Computed values

CaGe$_{2}$MnPd [I$\bar{4}$m2] was studied in DFT-PBEsol (remark: without LO-TO splitting), where its highest Γ-point phonon frequency equals 241 cm-1.
Al$_{4}$Ir$_{2}$Mn [R$\bar{3}$m] was studied in DFT-PBEsol (remark: without LO-TO splitting), where its highest Γ-point phonon frequency equals 378 cm-1.
Within PET-OMat-S (machine-learned potential), CaPd$_{4}$Sn$_{2}$ [I4/mcm] (remark: without LO-TO splitting) is found to have a highest Γ-point phonon frequency of 212 cm-1.
Within SevenNet-0 (machine-learned potential), PdZn$_{8}$ [I4/mmm] (remark: without LO-TO splitting) is found to have a highest Γ-point phonon frequency of 151 cm-1.